Computed values

We ran r2SCAN on r2SCAN+rVV10 geometries on an F atom (in C4F6; bonded to C; F-C 1.37 Å; one of 3 alike) of reacted hexafluorobutadiene (turned into C5H3F6 (with CH3 from the slab, on Si)) on α-cristobalite-type SiO₂(101) with 4.9 CH₃/nm² attached to surface silicon atoms (coverage 0.61 × 10¹⁴ cm⁻²) (remark: other products may be lower) and found that its ground-state partial charge on F from Bader analysis is -0.67 e, its net Bader charge of the core-ionized fluorine atom, core-hole charge included is 0.06 e, its core-hole-induced increase in the adsorbate's Bader electron count (overestimates CT) is 0.31 and its range of initial-state F 1s core-level shifts among like atoms (max − min) is 0.13 eV.